Calculated properties

When Al₁₃O₂₀ [No. 12] (temperature: 1600) is calculated with PET-OMat, the difference between the largest and the smallest expansion along the cell's axes, from 300 K to 1600 K, in dynamics under a universal potential is 4.7 10⁻⁶/K.